Simulation summary

- wurtzite GaN (P63mc), Sc on Ga's site next to interstitial F, charge 0, spin 1/2, about Cs symmetry, nucleus: Ga with 4 N at 1.95 to 1.96 Å, 2.7 Å from the atom with the most spin: HSE06 (remark: this charge is never the stable one; the isotropic part lacks core polarization) isotropic hyperfine parameter a(⁶⁹Ga) -24.9 MHz, dipolar hyperfine coupling T(⁶⁹Ga) (A∥ = A_iso + 2T) 0.71 MHz